A C atom (in C5H9O2; bonded to 3 H and C; one of 2 alike) of reacted acetylacetone (enol) (turned into C5H9O2 (with H from the slab, on Si)) on α-cristobalite SiO₂(101) slab with Si-H coverage of 4.9/nm² (areal coverage of 0.61 per square nanometer) was studied in PBEsol ΔSCF on r²SCAN+rVV10 geometries (remark: not checked against measurements; other products may be lower), where its core-level shift of C 1s with respect to the C bonded to 3 H and C in gaseous acetylacetone, averaged over 2 such atoms equals -1.04 eV. Within rev-vdW-DF2, the band of the antisymmetric Mo-O stretch of O bonded to Ir and Mo (one mode per cell) at the reacting site before the step MoO2Cl* → MoO2* + Cl* (earlier: MoO2Cl2 dissociates at its bond to Cl) on clean Ir(111) (cell area 1.0 nm²) (remark: not checked against measurements) is found to have an infrared intensity I_⊥ (per cell, field perpendicular to the surface plane) of 0.0 km/mol. Within RPBE on r²SCAN geometries, vacancy-mediated migration of indium in Ni₃Si in Pm3̄m (begun from In on an Ni site and an Ni vacancy, lowest pair configuration with In relocated to an Si site) (remark: not checked against measurements; an upper bound; activation energies built on it missed their lab check) is found to have a 3D migration barrier of 1.16 eV and a highest transition-state energy among the impurity hops, referenced to the ground-state impurity–vacancy complex of 0.36 eV. Within r²SCAN+rVV10, the reaction Zn(C2H5)2(g) → ZnC2H5* + C2H5* (dissociative adsorption; ZnC2H5 goes to the Al adatom and C2H5 to the Al rest atom) at an adatom and the nearest rest atom (bare Al and bare Al) on clean AlN(0001)-2×2 with Al adatoms (1.00 nm² cell) (remark: this method missed its lab check on barriers; no saddle was found; the barrier from the intact adsorbed state is unknown) is found to have an E_act, referenced to the start of the path of 0.00 eV. Within HSE06 (partly with r²SCAN force constants) + T-matrix and Boltzmann transport, the Nb_Ga defect in hexagonal GaN (charge state +1, 1 unpaired electron, free-carrier scattering neglected, defect concentration 1×10²⁰ cm⁻³, directionally averaged) (remark: the same calculation in r2SCAN missed its lab check on dopants that give free carriers; leaves out scattering by the defect's spin or reorientation; from a small supercell, whose images affect the defect strongly) is found to have a κ_lat at 300 K with the defects modeled as pure mass disorder of 207 W/m·K. Within r2SCAN meta-GGA, Nb at the coincidence interface of Mo(110) with β-Si3N4(0001) (one solute atom per 1.05 nm², matched at 15:2 surface cells, rotated by 19.5°, Si3N4 strained by 3.6% and 1.5%) (remark: this method missed its lab check; an idealized interface, with no sites tried inside the Si3N4; the fracture surfaces are metastable; the parted face has a broken bond, near which the guest sits; includes a transfer of charge that parted faces wouldn't have) is found to have a free-surface minus interface segregation energy per solute atom (Rice-Wang, negative = embrittling), with the solute on the Si₃N₄ fracture surface of -0.84 eV and a change in Griffith work of interfacial separation due to the solute, per unit area, solute on the Si₃N₄ free surface after cleavage of -0.13 J/m^2. Within ωB97X-D3(BJ), gaseous V(SiMe3)Cl3⁻ (triplet, anion of: trichloro(trimethylsilyl)vanadium) is found to have a V Hirshfeld charge of 0.16 e, a Hirshfeld group charge on the trimethylsilyl (TMS) ligand of -0.24 e, a Hirshfeld net atomic charge on each chlorine of -0.30 e, a Hirshfeld N_α − N_β for the V atom of 1.90, a Hirshfeld α−β population on the trimethylsilyl ligand of -0.04 and a Hirshfeld spin population per Cl atom of 0.05. RuSi in Pm-3m (in shear on (001) along [100], other stresses relaxed) was studied in r2SCAN meta-GGA, where its frequency of the softest non-translational phonon mode in a small supercell under 10.5% shear strain (negative values denote imaginary modes) equals 1.17 THz. The Clᵢ defect in MoN in Pnma (host N forced off its site and replaced there by Cl, exposed to 1 bar HCl + 1 bar H₂, compound formation suppressed) was studied in RPBE on rescaled r²SCAN geometries (remark: not checked against measurements; the defect's cell may have distorted, which slightly raises its energy; the small cell strains the interstitial, raising its energy), where its log₁₀ solubility of Cl (Cl/host atomic ratio) at 100 °C equals -98.9, its log₁₀ solubility of Cl (Cl/host atomic ratio) at 400 °C equals -57.3 and its log₁₀ solubility of Cl (Cl/host atomic ratio) at 800 °C equals -37.8. Within r²SCAN+rVV10 on rescaled r²SCAN geometries, the Fᵢ defect in TaTiN₂ in I4₁/amd (alternative low-energy F site with 2 Ti + 1 Ta + 4 N neighbours, host N atoms pushed off their lattice sites, 0.78 Å from the closest ideal N site) (remark: not checked against measurements; the real crystal is probably full of vacancies, unlike this ideal one) is found to have an E − E_min(r2SCAN), E_min at the site with F next to 1 Ti, 2 Ta, 4 N and host N displaced off the lattice sites, without ZPE of 0.11 eV. the L10 TiAl(101) / 2.9 O atoms per nm² / L10 TiAl(101) junction (listed from the bottom up, close-packed rows parallel, the two leads aligned) was studied in DFT (PBEsol) (remark: the same calculation in r2SCAN missed its lab check; an idealized interface), where its separation energy per unit area at the weakest plane equals 3.28 J/m^2. The band of the O-H stretch of hydrogen-bonded OH bonded to two Hf (one mode per cell) at the reacting site after the step O-H* + HfCp2Cl2 → O-Hf(C5H5)2Cl* + HCl on hydroxylated m-HfO₂(1̄11) with 2.3 terminal and 2.3 bridging OH groups per nm² (cell area 1.3 nm²) was studied in rev-vdW-DF2 (remark: the product may have lower forms), where its mean bond length ⟨r⟩ of the stretching bonds equals 0.994 Å. A Ga atom (neighbours O at 1.82, 1.83 and 1.84 Å; H at 1.70 Å; nearest metal Zn at 3.03 Å; 1.7 Å from the defect) at an O vacancy holding one H (charge 0; as H on metal; the missing O was bonded to 2 Ga and 1 Zn; nearest metals Zn at 1.6 Å, Ga at 1.9 Å, Ga at 2.1 Å, Zn at 3.1 Å and Zn at 3.5 Å) in non-crystalline Ga-Zn oxide of metal composition Ga:Zn = 1:2 was studied in LAK on r²SCAN geometries (remark: a learned potential made the glass; this form is never the stable one in HSE06), where its integrated s spin density within the atom's PAW sphere equals 0.006 electrons, its p spin population ρ_p inside the atom's PAW sphere equals 0.009 electrons and its d spin density integrated over the atom's PAW sphere equals 0.004 electrons. The Taᵢ defect in CuAu-ordered Ga₀.₅Al₀.₅As in P4̄m2 (atomically ordered alloy) was studied in DD-RSH-CAM (remark: a lower state may be missing; spin-orbit coupling matters here, and is left out; less sure for a partly filled d or f shell; this method missed its lab check), where its (0/-1) CTL below the CBM equals 0.12 eV. Bi on Si's site next to Te on Si's site in diamond cubic Si in Fd-3m (charge 0, spin 1/2, about C3v symmetry, nucleus: Si with 4 Si at 2.36 Å, 4.48 Å from the atom with the most spin, mean of 3 alike, the higher in isotropic coupling's size of 2 such) was studied in HSE06 hybrid DFT (remark: probably depends on the cell's size; the isotropic part lacks core polarization), where its ²⁹Si A-tensor principal component of least magnitude equals -21.0 MHz, its intermediate-magnitude principal value of the ²⁹Si hyperfine tensor equals -21.4 MHz and its ²⁹Si A-tensor eigenvalue of greatest magnitude equals -21.5 MHz. an Au monomer at a close-packed step on Ag(100) was studied in RPBE, where its adsorption energy difference between the foot of the step and the terrace (step minus terrace, negative if the step is favored) equals -0.121 eV.